DFT results

Compound & Symmetry & Case & Functional & Remark & Result \\
\hline
gas-phase reaction Al(CH3)BrCl → AlBr + CH3Cl & - & - & CCSD(T)//PBE0-D3(BJ) & not checked against measurements & 298 K enthalpy of reaction 290.3 kJ mol⁻¹ \\
amorphous InGaZnO$_4$ & - & Ga atom (bonded to 4 O; 3.76 Å from the defect) at an O vacancy holding one H (charge +1; as H on metal; the missing O was bonded to 2 Ga and 1 Zn; nearest metals Ga at 1.9 Å, Zn at 2.4 Å, Ga at 2.9 Å, Ga at 3.0 Å and In at 3.5 Å) & HSE06 on r2SCAN geometries & such values missed their lab check; a learned potential made the glass & ⁷¹Ga quadrupolar coupling constant C_Q 14.8 MHz \\
half-monolayer (2×1) phase of O in triply coordinated sites on Mo(110) & - & C atom (bonded to 3 H and C) of intact adsorbed EtCOOH, surface coverage 0.89 nm⁻² & r2SCAN on r2SCAN+rVV10 geometries & - & C Bader charge (ground state) 0.01 e; C Bader charge (core-hole state, incl. hole charge) -1.08 e; increase in the adsorbate's Bader electron population with the core hole (an overestimate of the charge transfer) 0.43 \\
clean (111) surface of copper & - & C atom (bonded to 3 H and Al; one of 2 alike) of intact adsorbed AlHMe2, surface coverage 1.14 nm⁻² & r2SCAN+rVV10 & - & shortest C-H bond distance 1.09 angstrom; maximum bond distance r$_{max}$(C–H) 1.10 angstrom; bond distance R(C–Al) 1.97 angstrom; height relative to the topmost heavy atom of the surface before adsorption 3.1 angstrom \\
N3≡Ga• dangling bond near the Al$_2$SiO$_5$/GaN(0001) interface & - & 0.8 Å from the Al$_2$SiO$_5$/Ga-face GaN(0001) interface (interface 1), on the GaN side & HISS & one site in one model; one charge is only metastable; the same calculation in HSE06 failed its lab check on Si and SiC & 0/-1 CTL relative to the GaN VBM 4.13 eV \\
BHCl$_2$ adsorbed on the W(110) surface & - & - & detailed balance with unit sticking on optB88-vdW//rev-vdW-DF2 & the same calculation in rev-vdW-DF2 missed its lab check on binding energies & log10(k$_{des}$/s⁻¹) at 200 °C -7.1; log10(k$_{des}$/s⁻¹) at 300 °C -2.8; log10(k$_{des}$/s⁻¹) at 400 °C 0.1 \\
Si (Fd-3m) doped with 1.56 at.% substitutional Ga (7.7×10²⁰ cm⁻³) & - & neutral dopants in a periodic supercell, undoped r2SCAN lattice parameters, without SOC & LAK on r2SCAN geometries & not checked against measurements & hole–dopant scattering potential (rms matrix element × cell volume) for states 0.58 Å⁻¹ apart and 0.29 eV from the band edge 81 eV Å³ \\
C & Fd-3m, no. 227 & silicon interstitial, 1 × 10²⁰ cm⁻³ defects in the -1 charge state, 1 unpaired electron each, excluding scattering by free carriers & HSE06 (partly with r2SCAN force constants) + T-matrix and Boltzmann transport & the same calculation in r2SCAN missed its lab check on dopants that give free carriers; leaves out scattering by the defect's spin or reorientation; from a small supercell, whose images affect the defect strongly & mean phonon relaxation rate due to defect scattering at 4 THz 1.1 ns⁻¹; mean phonon relaxation rate due to defect scattering at 6 THz 13 ns⁻¹; mean phonon relaxation rate due to defect scattering at 8 THz 220 ns⁻¹; mean phonon relaxation rate due to defect scattering at 12 THz 180 ns⁻¹; mean phonon relaxation rate due to defect scattering at 16 THz 220 ns⁻¹; mean phonon relaxation rate due to defect scattering at 24 THz 140 ns⁻¹ \\
gas-phase dissociation PbMe2⁺ → PbMe + CH3⁺ & - & - & ωB97M-V//ωB97X-D3(BJ) & not checked against measurements & E$_{diss}$ at 0 K 3.92 eV \\
reaction cyclo[CCHCHCHCH]* → CHCHCHCHC* on Ru/Si-terminated CsCl-type RuSi(110) & - & - & harmonic transition-state theory on RPBE//rev-vdW-DF2 & - & log₁₀ of the forward rate constant k$_f$ (s⁻¹) at 200 °C -1.2; log₁₀ of the forward rate constant k$_f$ (s⁻¹) at 300 °C 1.3; log₁₀ of the forward rate constant k$_f$ (s⁻¹) at 400 °C 3.1 \\
wurtzite CoO(0001) with 5.7 bridging OH per nm² (a model of cobalt's native oxide) versus methylated amorphous SiO2 (a model of SiOCH), with 2.8 Si-CH3 and 1.4 OH per nm² & - & initial uptake of bis(ethylcyclopentadienyl)ruthenium after the inhibitor butanethiol (100 Pa; a layer with a one-molecule gap in each cell wherever it stays), precursor pressure at the surface 10 Pa & transition-state theory on HSE06-D3(BJ)//r2SCAN+rVV10 (no better than guessing on published processes) & r2SCAN+rVV10 missed its lab check on sticking probabilities; first steps on ideal surfaces, not a film's selectivity; one patch of a glass that a learned potential made; the limits are for a further step that takes 1 s or no time; the slab may have a lower form; this approach missed its lab check on selectivity; uptake on SiOCH may be too high; uptake on oxidised Co may be too low & lower limit of log10 of the uptake rate on oxidised Co over that on SiOCH at 150 °C -19.2; upper bound of the log10 uptake-rate ratio of oxidised Co to SiOCH at 150 °C -15.8 \\
wurtzite GaN alloyed with B at 8.33% of the cation sites & - & single-domain (0001) epitaxial film, -3% biaxial strain, alloy modeled by one Ga$_{44}$B$_4$N$_{48}$ SQS & DFT (PBEsol) & not checked against measurements & piezoelectric constant e$_{31}$ -0.71 C m⁻²; piezoelectric constant e$_{15}$ -0.44 C m⁻²; effective piezoelectric stress coefficient e$_{31}$,f of a clamped film -0.75 C m⁻² \\